Calculations on the etch step (*Si)2(*SiCl)GeCl + HCl(g) → (*Si)(*SiCl)GeCl2 + *SiH (HCl breaking the Ge-Si back bond; Ge in place of the reacting Si atom) on Si(100)(2×1)-Cl, one Cl atop each dimer atom (surface unit cell of 1.18 nm²) with transition-state theory on RPBE//r2SCAN+rVV10 (remark: r2SCAN+rVV10 missed its lab check on barriers; a lower path may exist) yield a log10 of the pseudo-first-order rate constant in s⁻¹ per free site, from the gas at 1 Torr and 25 °C of -35.5, a log10 of the pseudo-first-order rate constant in s⁻¹ per free site, from the gas at 1 Torr and 250 °C of -19.0 and a log10 of the pseudo-first-order rate constant in s⁻¹ per free site, from the gas at 1 Torr and 600 °C of -10.2.
With transition-state theory on HSE06-D3(BJ)//r2SCAN+rVV10 with a ωB97M-V cluster correction, we obtain for the reaction SiH3CH3(g) + H* → SiH2CH3* + H2(g) (exchange with a surface group; the two bonds swap partners) at a surface Ge atom next to Ge on 2×1-reconstructed silicon (001) surface passivated with hydrogen (2.36 nm² surface cell) (remark: not checked against measurements) a log_10 r for barrier crossing from the gas phase (r in s⁻¹ per unoccupied site, p = 1 Torr, T = 400 °C) of -12.0, a log_10 r for barrier crossing from the gas phase (r in s⁻¹ per unoccupied site, p = 1 Torr, T = 600 °C) of -8.4, a log_10 r for barrier crossing from the gas phase (r in s⁻¹ per unoccupied site, p = 1 Torr, T = 800 °C) of -6.1, a log_10 r for barrier crossing from the gas phase (r in s⁻¹ per unoccupied site, p = 1 Torr, T = 1000 °C) of -4.5, a lg(k/s⁻¹) for passage over the barrier from the adsorbed state at 400 °C of -4.0 and a lg(k/s⁻¹) for passage over the barrier from the adsorbed state at 600 °C of -0.1.